The (101̄0) surface plane of AlN (slab thickness = 8.0 Å) was studied in DFT (LDA), where its surface energy equals 2.47 J/m².
Within DFT-r2SCAN, the (001) surface plane of TiN (slab thickness = 8.4 Å) (remark: doubtful: it includes the strain energy of another functional's geometry) is found to have a surface energy of 1.51 J/m².
The (010) surface of WMo (space group Cmmm) (13.4 Å film) was studied in EAM (force field), where its surface energy equals 2.38 J/m².
Within LDA (VWN), the (100) surface plane of orthorhombic CoFe (space group No. 65) (slab thickness = 9.7 Å) (remark: doubtful: it includes the strain energy of another functional's geometry) is found to have a surface energy of 3.19 J/m².
The (110) surface of ScAuGe (space group F-43m) (8.9 Å film) was studied in PET-OMat-S (machine-learned potential), where its surface energy equals 1.30 J/m².
The (010) surface plane of orthorhombic TiTaAl₄ (space group No. 38) (slab thickness = 5.9 Å) was studied in r²SCAN+SOC (remark: doubtful: it includes the strain energy of another functional's geometry), where its surface energy equals 1.96 J/m².
Within MACE-MPA-0 (machine-learned potential), the (110) surface plane of orthorhombic TiWSi₄ (space group No. 22) (slab thickness = 4.0 Å) is found to have a surface energy of 1.95 J/m².
Within PBE+rVV10L, the (001) surface plane of monoclinic HfSnO₄ (space group No. 13) (slab thickness = 7.9 Å) (remark: doubtful: it includes the strain energy of another functional's geometry) is found to have a surface energy of 1.37 J/m².